Calculated properties

ordered Mo$_{0.75}$W$_{0.25}$O$_{3}$ (P1, No. 1) by PET-OMat-S (machine-learned potential) (remark: doubtful) -> mixing energy relative to WO$_{3}$ and MoO$_{3}$ in the P21/c structure 8.937 meV atom⁻¹